First-principles data

According to PET-OMat-S (machine-learned potential), CeRhP (space group I41md) has a V/N of 19 Å³ per atom. According to HSE06 hybrid DFT, Ti2TaP (space group Cmcm) has a V/N of 15 Å³ per atom. According to r2SCAN meta-GGA, rhombohedral SrAu6Si (strontium gold silicide) (space group R-3m) has a V/N of 22 Å³ per atom. According to SevenNet-l3i5 (machine-learned potential), orthorhombic NbCo6Al5 intermetallic (space group Cmmm) has a V/N of 12 Å³ per atom. According to PET-OMat-S (machine-learned potential), tetragonal CoPt2Cu intermetallic (space group I4/mmm) has a V/N of 14 Å³ per atom. According to HSE06 hybrid DFT, monoclinic K2CdSbH (space group P21/m) has a V/N of 29 Å³ per atom. At the PET-OMAD-S (machine-learned potential) level, Ag8In3 (space group C2/m) shows a V/N of 18 Å³ per atom. According to DFT (PBEsol), monoclinic Al3GaTeSeS2 (space group Pm) (remark: doubtful) has a V/N of 26 Å³ per atom.